When a neutral palladium vacancy (V_Pd) (site 3 of 3) in Sr2Pd4P3Sb (#115) (30-site supercell) is calculated with PBEsol, the D(E) averaged from about 0.4 eV below to about 0.4 eV above EF is 0.476 states/eV per atom.

We ran r²SCAN on the neutral argon interstitial (Ar_i) in Po (#166) (32-site supercell) and found that its D(E) averaged from about 0.4 eV below to about 0.4 eV above EF is 0.614 states/eV per atom.

We ran HSE06 on the (010) surface of Mn2TiSe4 (Cm) (3.5 Å film) and found that its calculated Eg is 2.12 eV.

We ran PBEsol on PbCdSn2S4 (#74) and found that its ΔHf is -0.47 eV atom⁻¹.

When the (0001) facet of Ni2Sn3 (#194) (18.5 Å thick film) is calculated with LDA, the workfunction is 4.19 eV.

We ran HISS on PtAgO2 (C2/m) and found that its calculated Eg is 1.88 eV.

We ran PBEsol on the (100) facet of ordered GaP0.75Sb0.25 (#121) (14.0 Å thick film) and found that its E_surf is 1.18 J/m².

We ran HSE06 on IrBiSe (#198) and found that its median optical transition energy is 3.672 eV.

When Ta4Ti2SnPb (#5) is calculated with LDA, the D(E) averaged from about 0.4 eV below to about 0.4 eV above EF is 1.160 states/eV per atom.

When the (110) facet of Ni2GaSi (#123) (5.9 Å thick film) is calculated with HSE06 (remark: doubtful: it includes the strain energy of another functional's geometry), the E_surf is 1.16 J/m².

We ran LDA on Pt10NiPd (#8) and found that its net magnetic moment μ is 0.13 μ_B/atom.

When WTiMo2Te8 (P-6m2) is calculated with HSE06, the D(E) averaged from about 0.4 eV below to about 0.4 eV above EF is 0.115 states/eV per atom.